Computed values

At the r2SCAN ΔSCF on r2SCAN+rVV10 geometries level, a surface Ru atom (bonded to 6 Al and 4 Ru, and to Al of the adsorbate; level with the adsorbate-free surface's top heavy atom) beside reacted AlMe2(OiPr) (split into C4H10AlO (on Al and Ru) and CH3 (on Ru)) on bare RuAl(110) (coverage 1.00 per nm²) (remark: its lab check passed, but had no case like this; other products may be lower) shows a core-level Ru 3d5/2 binding-energy shift (relative to the substrate's own line) of -0.12 eV, an initial-state part of the Ru 3d5/2 shift (relative to the substrate's own line) of -0.07 eV and a final-state (screening) part of the Ru 3d5/2 shift (relative to the substrate's own line) of -0.05 eV.